DFT results

According to DFT-r2SCAN, a dilute P impurity in L12 Ni<sub>3</sub>Ge (remark: it replaces Ge) has a solution energy at the solubility limit of 0.75 eV and a change in volume on solute incorporation of -2.9 Å³ per solute atom.
At the DFT-r2SCAN level, a dilute W solute in SrRuO3 [I4/mcm] (remark: it replaces Ru) shows a solution energy at the solubility limit of 0.65 eV and a change in volume on solute incorporation of 2.7 Å³ per solute atom.
According to DFT-r2SCAN, a dilute Mn impurity in C15 TaCo<sub>2</sub> (remark: it replaces Ta) has a solution energy at the solubility limit of 0.08 eV, a change in volume on solute incorporation of -3.1 Å³ per solute atom and a magnetic moment m of the solute of 3.7 Bohr magnetons.
According to r²SCAN+rVV10, a dilute Ni impurity in CdI2-type hafnium(IV) telluride (remark: it replaces Hf) has a solution energy at the solubility limit of 1.20 eV, a change in volume on solute incorporation of -7.5 Å³ per solute atom and a magnetic moment m of the solute of 0.8 Bohr magnetons.